crystal	system	method	remark	result
the gas-phase dissociative electron attachment e⁻ + WO2F → WO2 + F⁻	-	B2GP-PLYP-D3(BJ)//ωB97X-D3(BJ)	not checked against measurements	thermochemical threshold energy at 0 K 2.88 eV
the gas-phase dissociative electron attachment e⁻ + SiH3(OCH2CF3) → SiH2(OCH2CF3) + H⁻	-	PBE0-D3(BJ)//ωB97X-D3(BJ)	not checked against measurements	thermochemical threshold energy at 0 K 3.13 eV
amorphous SiO2 with a surface OH density of 4.1 nm⁻²	Hf atom (in C7H11HfN; bonded to N and 5 C, and to 2 O of the surface) of the adsorbed product of the step O-H* + O-Hf(C5H5)(NMe2)2* → (O)2Hf(C5H5)(NMe2)* + HNMe2 (earlier: HfCp(NMe2)3 binds at O-H and loses NMe2 as HNMe2), coverage 0.69 per nm²	r²SCAN+rVV10	one small patch, and a learned potential made the glass; the surface is metastable, as it has a lower form; the product may have lower forms	bond length Hf-N 2.07 Å; shortest bond length Hf-C 2.47 Å; longest bond length Hf-C 2.52 Å; shortest bond length Hf-O (to the surface) 1.96 Å; longest bond length Hf-O (to the surface) 2.02 Å; height above the adsorbate-free surface's top heavy atom 0.9 Å
otherwise H-passivated Si(001)-2×1 surface	reaction Si3H8(g) → SiH(SiH3)2* + H* (dissociative adsorption) at the two atoms of one dimer (bare Si and bare Si), 2.36 nm² cell	HSE06-D3(BJ)//r²SCAN+rVV10	not checked against measurements	adsorption energy before reaction (negative if bound) -0.89 eV; reaction energy (from the separated reactants to the product) -2.91 eV